non-crystalline Ga2O3, Ga atom (neighbours O at 1.91, 1.91, 1.95, 1.96, 1.98 and 2.29 Å; nearest metal Ga at 2.88 Å; 2.48 Å from the defect) at interstitial H (charge +1; as a hydroxyl; nearest metals Ga at 2.4 Å, Ga at 2.5 Å, Ga at 2.5 Å, Ga at 2.6 Å and Ga at 3.0 Å)
functional: HSE06 on r2SCAN geometries
remark: such values missed their lab check; a learned potential made the glass
gallium-71 quadrupolar coupling C_Q: 11.8 MHz
asymmetry parameter η of the electric field gradient tensor: 0.68

amorphous In-Ga oxide (In:Ga = 1:2), Ga atom (bonded to 4 O; 3.73 Å from the defect) at an O vacancy holding one H (charge +1; as H on metal; the missing O was bonded to 1 In and 2 Ga; nearest metals Ga at 1.8 Å, Ga at 1.9 Å, In at 2.1 Å, Ga at 3.0 Å and Ga at 3.3 Å)
functional: r2SCAN
remark: such values missed their lab check; a learned potential made the glass
gallium-71 quadrupolar coupling C_Q: 23.7 MHz
asymmetry parameter η of the electric field gradient tensor: 0.44

NH-terminated TiN(111) (1 ML of NH on the sites of the next N layer), intact adsorbed AlMe2Cl, surface coverage 1.08 nm⁻²
functional: r2SCAN on r2SCAN+rVV10 geometries
remark: an idealized termination; a bond of the surface opens
work function of the adsorbate-covered surface: 4.42 eV

TiAlN2 (space group I41/amd, tetragonal), C diffusing interstitially, stable configuration: substitutional C on the N sublattice plus the ejected N atom
functional: r2SCAN+rVV10 on rescaled r2SCAN geometries
remark: not checked against measurements
Em (3D diffusion, without ZPE): 2.53 eV
migration energy Em for three-dimensional diffusion including r2SCAN ZPE: 2.48 eV

Si2N2O (space group Cmc21), Fe on Si's site, net spin 4 μB at charge 0 and 5 μB at charge -1
functional: HISS
remark: such values missed their lab check
structural relaxation energy of the q = 0 state from the atomic positions of the q = -1 state: 0.88 eV
Huang–Rhys factor S for relaxation in charge state 0 from the geometry of charge state -1: 11
effective phonon energy ħΩ in charge state 0, along the 0/-1 configuration coordinate: 66 meV
structural relaxation energy of the q = -1 state from the atomic positions of the q = 0 state: 1.00 eV
Huang–Rhys factor S for relaxation in charge state -1 from the geometry of charge state 0: 12
effective phonon energy ħΩ in charge state -1, along the 0/-1 configuration coordinate: 75 meV

monoclinic ZrO2 (space group P21/c), Ir on Zr's site, net spin 2 μB at charge +1 and 1 μB at charge 0
functional: DD-r2SCAN
remark: the spin is unsure
generalised configuration coordinate offset ΔQ between the +1 and 0 charge states: 1.65 amu^½ Å
largest shift in atomic position between the relaxed +1 and 0 charge states: 0.12 angstrom

reactant complex (RC) for the ligand-exchange reaction TaH2Cl3 + AlH3 → TaH3Cl2 + AlH2Cl in the gas phase, S = 0
functional: ωB97X-D3(BJ)
length of the Ta–Cl bond that is cleaved in the reaction: 2.30 angstrom
MBO(Ta–Cl) for the bond broken during the reaction: 1.19
length of the Al–H bond that is cleaved in the reaction: 1.72 angstrom
MBO(Al–H) for the bond broken during the reaction: 0.40
distance between the Ta and H atoms that become bonded in the reaction: 1.88 angstrom
Mayer bond index of the Ta-H bond that the reaction creates: 0.52

reaction Ir(MeCp)(cod)* → Ir(cyclo[CH2CH2CHCHCH2CHCHCH])(MeCp)* + H* on Ir(100), cod: 1,5-cyclooctadiene
functional: RPBE//rev-vdW-DF2
remark: this method puts whole depositions too far uphill; an adsorbate's ring lies on the surface, and has nearly left its metal; close to its periodic image, so may depend on the cell's size
ΔE_rxn (species adsorbed separately): -1.60 eV

adsorbed Ta(HI)NI3 on ε-TaN(10-11) (N termination)
functional: rev-vdW-DF2
remark: this method missed its lab check; some starts fell apart, so it may be short-lived
formation energy w.r.t. Ta(s) + HI(g) + NH3(g) + H2(g): -7.69 eV

adatom of sulfur on the (10-11)-oriented ruthenium surface, 1.5 S/nm², most stable site
functional: rev-vdW-DF2
remark: this method missed its lab check on pure metals
energy change on adsorbing one sulfur atom from gaseous H2S, leaving H2 in the gas phase (negative if energy is released): -3.13 eV

reaction Cu(hfac)(cod)* → Cu(cod)* + hfac* on Al-terminated θ-CuAl2(001) precovered with 3.8 C2H5 per nm², 1.83 nm² cell, cod: 1,5-cyclooctadiene, hfac: hexafluoroacetylacetonate
functional: RPBE//rev-vdW-DF2
remark: the layer rearranges into a higher form than its reference, and a lower one may exist; an adsorbed state may be short-lived; it may split as it lands; the reactant is unbound in this method, so this means little
transition-state energy relative to the adsorbed reactant: 0.01 eV

cubic yttrium oxide, Ge-Ge pair (Ge(Y)–Ge(Y)), charge +1, spin 1/2, on the Y site with 6 O at a mean 2.28 Å and the Y site with 6 O at a mean 2.28 Å, about C1 symmetry, nucleus: O with 3 Y at 2.17 to 2.23 Å, 2.6 Å from the atom with the most spin
functional: HSE06
remark: this charge is never the stable one
¹⁷O principal hyperfine coupling constant (smallest in magnitude): -32.8 MHz
intermediate-magnitude principal value of the ¹⁷O hyperfine tensor: -32.8 MHz
largest-magnitude principal value of the ¹⁷O hyperfine tensor: -64.0 MHz
core-polarization contribution to the ¹⁷O isotropic hyperfine coupling constant: 8.14 MHz